{"formula": "Ba4OF6", "sg": "P42/nmc", "xc": "r²SCAN", "total magnetic moment per atom [μB per atom]": 0.00}
{"formula": "Al2GeTe", "sg": "I-42d", "xc": "r²SCAN", "total magnetic moment per atom [μB per atom]": 0.00}
{"formula": "Sr7Mg16MnP16", "sg": "Cm", "xc": "r2SCANh", "remark": "the magnetic order is undecided", "total magnetic moment per atom [μB per atom]": 0.00}
{"formula": "A-type dysprosia", "xc": "r²SCAN", "remark": "4f moments left out", "total magnetic moment per atom [μB per atom]": 0.00}
{"formula": "Cs2AgTaSe4", "sg": "Fddd", "xc": "r²SCAN", "total magnetic moment per atom [μB per atom]": 0.00}
{"formula": "Sc3Tc", "sg": "P63/mmc", "xc": "r2SCAN+rVV10", "total magnetic moment per atom [μB per atom]": 0.00}
{"formula": "TaMo3B2C2", "sg": "Amm2", "xc": "r²SCAN", "total magnetic moment per atom [μB per atom]": 0.00}
{"formula": "Ag2CdSiSe3S", "sg": "Cm", "xc": "r2SCAN+rVV10", "total magnetic moment per atom [μB per atom]": 0.00}
{"formula": "MgCd2Te3", "sg": "Cc", "xc": "r2SCAN+rVV10", "total magnetic moment per atom [μB per atom]": 0.00}
{"formula": "trirutile LiFe2F6", "sg": "P42nm", "xc": "r2SCAN+U", "total magnetic moment per atom [μB per atom]": 0.00}
{"formula": "Hf3BSe3", "sg": "P21/m", "xc": "r²SCAN", "total magnetic moment per atom [μB per atom]": 0.00}
{"formula": "ScHf4N5", "sg": "Immm", "xc": "r²SCAN", "total magnetic moment per atom [μB per atom]": 0.00}
{"formula": "Ag8Hg4Sn3MoSe16", "sg": "Cm", "xc": "r2SCAN+rVV10", "remark": "the magnetic order is undecided", "total magnetic moment per atom [μB per atom]": 0.06}
{"formula": "NaCa7Sn4Se16", "sg": "C2/m", "xc": "HSEsol", "total magnetic moment per atom [μB per atom]": 0.00}
{"formula": "Zn4Cr3V(P2O7)4", "sg": "P1", "xc": "r2SCAN+U", "remark": "the magnetic order is undecided", "total magnetic moment per atom [μB per atom]": 0.16}
{"formula": "N2O4 (dinitrogen tetroxide)", "sg": "P21/c", "xc": "r2SCAN+rVV10", "total magnetic moment per atom [μB per atom]": 0.00}